Simulation summary

HSE06 gives interstitially incorporated H close to where the HfO2/SiO2 stack meets a strained Si0.75Ge0.25(001) layer pseudomorphic to Si (0.6 Å into the Si0.75Ge0.25 from interface 1, the upper (001) face of Si0.75Ge0.25 against SiO2, bonded to 2 Si at charge +1, bonded to 1 Si at charge -1) (remark: one site in one model; its rebonding leaves an atom further out short of a bond; this method missed its lab check) a disproportionation energy U_eff for 2 D^q → D^(q+1) + D^(q−1), q = 0 of -0.47 eV. r2SCAN gives the H–C complex (H_i–C_O) in α-aluminum(III) oxide (net spin 0 μB at charge +1 and 1 μB at charge 0) (remark: this method missed its lab check) a transition level ε(+1/0) measured from the VBM of 1.57 eV and a transition level ε(+1/0) measured down from the CBM of 5.58 eV. r2SCAN+rVV10 predicts that the band of the rock of CH3 bonded to Si (the 3rd highest in wavenumber of 3 such; one mode per cell) at the reacting site after the step SiMe3* → SiMe2* + Me* (earlier: SiMe3(NMe2) dissociates at its bond to NMe2) on bare Ir(111) surface (1.0 nm² cell) (remark: not checked against measurements; the product may have lower forms) has a surface-normal component of the infrared intensity per cell of 0.0 km/mol. PBEsol ΔSCF on r2SCAN+rVV10 geometries gives an O atom (bonded to 2 O) of intact adsorbed O3 on pristine Si0.5Ge0.5(100) with buckled dimers in a p(2×2) arrangement (coverage 0.82 per nm²) (remark: not checked against measurements; one random arrangement of the alloy; at best metastable, as a reacted form is lower; less sure, as electrons probably drifted into a level that the hole pulls down) a core-level O 1s binding-energy shift relative to O bonded to 2 O in gaseous O3 of -9.38 eV. ωB97X-D3(BJ) predicts that the gas-phase ligand exchange NbHCl4 + AlH3 → NbH2Cl3 + AlH2Cl has a newly formed Nb–H bond distance in product 1 of 1.72 Å, a first-product Mayer bond order for the newly created Nb–H bond of 0.94, a Nb Hirshfeld charge (first product) of 0.67 e, a distance between the newly bonded Al and Cl atoms in the second product of 2.10 Å, an Al-Cl Mayer BO (bond formed, product 2) of 1.18 and a Hirshfeld atomic charge of Al in the second reaction product of 0.52 e. r2SCAN+rVV10 gives the etch step (*N)(*O)2SiF + HF(g) + HF(g) → (*N)(*O)SiF2 + *OH + HF(g) (HF breaking the Si-O back bond, with a second HF as the proton's relay) on NH2/OH/NH-terminated a-Si2N2O (1.7, 3.4 and 3.4 groups/nm², respectively) (at the Si that starts bonded to F at 1.59, O at 1.62, O at 1.62 and N at 1.70 Å, whose 1.62 Å bond breaks, 1.18 nm² cell) (remark: its edge-sharing tetrahedra may be unusually reactive; one patch of a glass that a learned potential made; one site of one small amorphous model; the surface is metastable, as it has a lower form) a bond length d_Si–F in the product for the bond formed in the reaction of 1.58 Å and a bond length d_O–H in the product for the bond formed in the reaction of 0.97 Å. ωB97M-V/SMD//B3LYP-D4 gives the aqueous reaction of water with the WO3 model cluster WO2(OH)-OWO2OH that breaks the W–O bond (3 further explicit waters, in pure water, hydrolysis) (remark: this method missed its lab check; the metal has fewer neighbors than in many solids, so may react far more easily than its film; the metal may hold too few waters; ωB97M-V's barriers on metals are below measured ones; forms with a further bridge, which can be much lower, were left out) a gas-phase electronic contribution to ΔG‡ at 25 °C of -74.4 kJ mol⁻¹, a continuum solvation term of the activation Gibbs energy ΔG‡ at 25 °C of 109.7 kJ mol⁻¹, a ΔZPE‡ at 25 °C of -3.2 kJ mol⁻¹ and an entropic barrier −TΔS‡ at 25 °C of 7.2 kJ mol⁻¹. RPBE//rev-vdW-DF2 predicts that the reaction Si2Cl6* → 2 SiCl3* on Ni-terminated δ-Ni2Si(100) (axes b < a < c) precovered with 1.9 CH2CHCH2 per nm² (1.05 nm² cell) (remark: the barrier may be too high, as the path starts above the reactants' lowest state; the layer rearranges into a higher form than its reference, and a lower one may exist; the reactant is unbound in this method, so this means little) has an activation barrier relative to the adsorbed reactant of 2.00 eV. RPBE on rescaled rev-vdW-DF2 geometries gives the Si-terminated tetragonal WSi2(112) surface with one Si atom at 2.5 Å depth replaced by Pd (remark: the same calculation in rev-vdW-DF2 missed its lab check on pure metals) a substitutional formation energy E_form (Pd supplied by solid palladium, Si removed to solid silicon) of 1.59 eV and a segregation energy ΔE_seg referenced to a like site 4.4 Å beneath the surface (negative values favour this site) of -0.38 eV. LAK on r2SCAN geometries gives an O atom (bonded to 2 In and 2 Ga; 3.45 Å from the defect) at interstitial H (charge -1; as a hydroxyl; nearest metals In at 2.5 Å, In at 2.5 Å, In at 2.6 Å, In at 2.8 Å and Ga at 3.0 Å) in a-In-Ga-O (cation ratio In:Ga = 1:1) (remark: such values missed their lab check; a learned potential made the glass; metals trap two of the electrons, and in HSE06 such forms are almost never as stable as charge +1; includes a lasting rearrangement of the glass) a nuclear quadrupole coupling constant C_Q of ¹⁷O of 1.57 MHz. r2SCAN gives the Zn–O complex (Zn_Ga–O_As) in zinc blende gallium monoarsenide (charge 0, atom: O with 3 Ga at 2.02 Å, part of the defect) a ground-state Bader charge of O of -1.17 e. r2SCAN+rVV10 with HSE06 band edges gives a substitutional Ag impurity at the In site in In3AlAs4 in P-43m, no. 215 (an ordered alloy) (remark: a charge may not be stable; a further charge may be stable) a lowest stable net charge of -2 e.